{"formula": "CaV₂O₆ (calcium metavanadate)", "sg": "C2/m, no. 12", "case": "H interstitial", "xc": "DD-RSH-CAM", "donor level (+1/0) above E_v [eV]": 2.82, "donor level (+1/0) below E_c [eV]": 3.58}
{"formula": "rutile tin dioxide", "case": "Ga incorporated on the Sn sublattice", "xc": "HSE06", "remark": "further charges may be stable", "donor level (+1/0) above E_v [eV]": 0.44, "donor level (+1/0) below E_c [eV]": 2.40, "acceptor level (0/-1) above E_v [eV]": 0.70, "acceptor level (0/-1) below E_c [eV]": 2.14}
{"formula": "Ba3ZnON2", "sg": "P4/mmm", "case": "F on O's site", "xc": "HSE06", "remark": "further charges may be stable", "donor level (+1/0) above E_v [eV]": 1.29, "donor level (+1/0) below E_c [eV]": 0.00}
{"formula": "Ba₂ZnSb₂", "sg": "Ibam, no. 72", "case": "H interstitial", "xc": "r2SCAN+rVV10 with HSE06 band edges", "transition level (+1/-1) above E_v [eV]": 0.29, "transition level (+1/-1) below E_c [eV]": 0.51}
{"formula": "SrIn₂Se₄", "sg": "Fddd, no. 70", "case": "Se on the In site, Wyckoff site 32h, x = 0.09, y = 0.0, z = 0.95", "xc": "r2SCAN+rVV10 with HSE06 band edges", "remark": "further charges may be stable", "transition level (-1/-3) above E_v [eV]": 2.19, "transition level (-1/-3) below E_c [eV]": 0.36}
{"formula": "MgCdSn2As4", "sg": "I-4", "case": "Al on Sn's site, site 2b at 0 0 0.5", "xc": "r2SCAN+rVV10 with HSE06 band edges", "acceptor level (0/-1) above E_v [eV]": 0.02, "acceptor level (0/-1) below E_c [eV]": 0.82}
{"formula": "kesterite Ag₂ZnGeSe₄", "case": "Li incorporated on the Zn sublattice", "xc": "r2SCAN with HSE06 band edges", "acceptor level (0/-1) above E_v [eV]": 0.04, "acceptor level (0/-1) below E_c [eV]": 1.21}
{"formula": "bixbyite In2O3", "sg": "Ia-3", "case": "Al on In's site next to Ga on In's site", "xc": "HSE06", "donor level (+1/0) above E_v [eV]": 0.66, "donor level (+1/0) below E_c [eV]": 1.94}